{"formula": "TaS2", "sg": "R-3m", "xc": "r2SCAN+rVV10", "reflectivity (450 nm) [%]": 23, "reflectivity (550 nm) [%]": 43, "reflectivity (633 nm) [%]": 46, "reflectivity (650 nm) [%]": 46}
{"formula": "BaRhPtIn₂", "sg": "P4/nmm, no. 129", "xc": "DFT (r2SCAN)", "spectral extent of optical hyperbolicity [eV]": 0.00, "interband ε2 averaged over 800–2500 nm": 35}
{"formula": "WNi₂Pt₂", "sg": "C2/m, no. 12", "xc": "DFT (r2SCAN)", "elastic stiffness C11 [GPa]": 421, "elastic stiffness C12 [GPa]": 235, "elastic stiffness C13 [GPa]": 182, "elastic stiffness C22 [GPa]": 370, "elastic stiffness C23 [GPa]": 238, "elastic stiffness C33 [GPa]": 403}
{"formula": "NaRuMo₂O₈", "sg": "C2/m, no. 12", "xc": "r2SCAN+U", "mean net atomic charge of Na from Bader analysis [e]": 0.90, "mean net atomic charge of Ru from Bader analysis [e]": 1.77, "mean net atomic charge of Mo from Bader analysis [e]": 2.72, "mean net atomic charge of O from Bader analysis [e]": -1.01}
{"formula": "Ba₂GeBiAs", "sg": "P2₁/m, no. 11", "xc": "r2SCAN+rVV10", "interband contribution to ε2 at 0.5 eV": 19, "interband contribution to ε2 at 0.75 eV": 14, "interband contribution to ε2 at 1 eV": 11, "interband contribution to ε2 at 1.25 eV": 8.5, "interband contribution to ε2 at 1.5 eV": 6.2, "interband contribution to ε2 at 2 eV": 8.4}
{"formula": "Y₆BiAs₃Se₂", "sg": "C2/m, no. 12", "xc": "r2SCAN+rVV10", "As 4s-band center vs. EF (occupied states) [eV]": -11.35, "As 4p electron count per atom (filled states)": 4.0, "As 4p-band center vs. EF (occupied states) [eV]": -3.28, "Se 4p electron count per atom (filled states)": 4.7, "Se 4p-band center vs. EF (occupied states) [eV]": -4.72}
{"formula": "Sr₃Au₃Sn₈", "sg": "C2/m, no. 12", "xc": "DFT (r2SCAN)", "product of resistivity and electron mean free path along the least favourable axis [×10⁻¹⁶ Ω m²]": 57.3}
{"formula": "ZrTiGe", "sg": "P-62m, no. 189", "xc": "DFT (r2SCAN)", "spectral extent of optical hyperbolicity [eV]": 0.00, "interband ε2 averaged over 800–2500 nm": 32}